We ran r²SCAN on Y<sub>3</sub>Mg<sub>3</sub>PtCuAg (P-6, hexagonal) and found that its plasma frequency is 3.91 eV, its rms Fermi velocity is 4.02 ×10⁵ m/s, its resistivity times mean free path is 14.2 ×10⁻¹⁶ Ω m², its lowest plasma frequency is 3.39 eV, its highest plasma frequency is 4.77 eV and its resistivity times mean free path along best axis is 9.19 ×10⁻¹⁶ Ω m².
When GaCr<sub>3</sub>VTe<sub>8</sub> (R3m, rhombohedral) is calculated with r2SCAN+rVV10, the field gradient Vzz (Ga) is 0.35 ×10²¹ V/m², the field gradient's asymmetry (Ga) is 0.00, the quadrupole coupling size (Ga) is 1.45 MHz, the highest NQR line (Ga) is 0.723 MHz, the field gradient Vzz (Cr) is 0.67 ×10²¹ V/m² and the field gradient's asymmetry (Cr) is 0.72.
We ran HSE06 on ErAl<sub>3</sub>(BO<sub>3</sub>)<sub>4</sub> (R32, rhombohedral) (remark: 4f levels left out) and found that its calculated band gap is 7.58 eV.
When CrMnRh<sub>4</sub>Ga<sub>2</sub> (P4/mmm, tetragonal) is calculated with r²SCAN (remark: metallic, and in good metals electrons carry most of the heat), the bulk over shear modulus is 2.26, the longitudinal sound speed is 5.68 km/s, the transverse sound speed is 3.00 km/s, the mean sound speed is 3.35 km/s, the Debye temperature is 418 K and the minimum lattice thermal conductivity is 1.1 W/(m K).